Computed values

| Crystal | Space group | System | Theory | Remark | Result |
|---|---|---|---|---|---|
| ruthenium monosilicide | Pm-3m | interstitial tin (Sn_{i}) diffusion | PBEsol on r2SCAN geometries | not checked against measurements | migration energy for three-dimensional diffusion 2.94 eV; transition-state solution energy of Sn, highest saddle, vs. elemental bulk Sn 11.28 eV |
| hafnon (hafnium(IV) silicate) | - | interstitial germanium (Ge_{i}) diffusion, path: the lowest for long-range travel along one line, charge +4 | GGA-PBEsol | depends on the cell's size; not checked against measurements | migration barrier Em 1.08 eV |
| molybdenum monophosphide | P-6m2 | vacancy-mediated migration of rhodium, on the P sublattice, in a pair with one P vacancy | RPBE on r2SCAN geometries | not checked against measurements; an upper bound; activation energies built on it missed their lab check | in-plane migration barrier, (001) plane 1.82 eV; Em (3D), upper bound 3.21 eV; highest transition-state energy among the impurity hops, referenced to the ground-state impurity–vacancy complex 1.13 eV |
| titanium(III) nitride | Fm-3m | vacancy-mediated migration of antimony, on the N sublattice, in a pair with one N vacancy | optB86b-vdW on r2SCAN geometries | not checked against measurements; activation energies built on it missed their lab check | migration energy for three-dimensional diffusion 3.06 eV; highest transition-state energy among the impurity hops, referenced to the ground-state impurity–vacancy complex 2.14 eV |
| niobium disilicide | P6_222 | vacancy-mediated migration of scandium, on the Nb sublattice, in a pair with one Nb vacancy | r²SCAN | not checked against measurements; an upper bound; activation energies built on it missed their lab check | migration energy along [001] 4.77 eV; Em (3D), upper bound 4.96 eV; highest transition-state energy among the impurity hops, referenced to the ground-state impurity–vacancy complex 4.73 eV |
| zirconium(III) nitride | Fm-3m | interstitial niobium (Nb_{i}) diffusion | PBEsol on r2SCAN geometries | not checked against measurements | migration energy for three-dimensional diffusion 1.09 eV; transition-state solution energy of Nb, highest saddle, vs. elemental bulk Nb 11.35 eV |
| moly disilicide | I4/mmm | interstitial chromium (Cr_{i}) diffusion | PBEsol on r2SCAN geometries | not checked against measurements | in-plane migration barrier, (001) plane 1.11 eV; migration energy for three-dimensional diffusion 1.46 eV |
| tungsten monocarbide | P-6m2 | vacancy-mediated migration of chromium, on the W sublattice, in a pair with one W vacancy | r²SCAN | not checked against measurements; activation energies built on it missed their lab check | in-plane migration barrier, (001) plane 3.69 eV; Em (3D), upper bound 4.20 eV; highest transition-state energy among the impurity hops, referenced to the ground-state impurity–vacancy complex 2.82 eV |
| titanium monosilicide | Pnma | vacancy-mediated migration of magnesium, Si-site substitution plus Si vacancy, b < c < a cell convention | RPBE on r2SCAN geometries | not checked against measurements; an upper bound; activation energies built on it missed their lab check | migration energy along [010] 2.76 eV; Em (3D), upper bound 2.86 eV; highest transition-state energy among the impurity hops, referenced to the ground-state impurity–vacancy complex 2.12 eV |
| TiRu | Pm-3m | vacancy-mediated migration of chromium, on the Ru sublattice, in a pair with one Ru vacancy | RPBE on r2SCAN geometries | not checked against measurements; an upper bound; activation energies built on it missed their lab check | migration energy for three-dimensional diffusion 3.88 eV; highest transition-state energy among the impurity hops, referenced to the ground-state impurity–vacancy complex 3.07 eV |
| rutile germanium(IV) oxide | - | interstitial antimony (Sb_{i}) diffusion, path: the lowest for long-range travel, charge +3 | GGA-PBEsol | not checked against measurements | migration barrier Em 2.12 eV |
| WSi2 | I4/mmm | Zr migration by the vacancy mechanism, on W's site, paired with a vacancy of W | optB86b-vdW on r2SCAN geometries | not checked against measurements; an upper bound; activation energies built on it missed their lab check | in-plane migration barrier, (001) plane 6.53 eV; Em (3D), upper bound 9.18 eV; highest transition-state energy among the impurity hops, referenced to the ground-state impurity–vacancy complex 4.55 eV |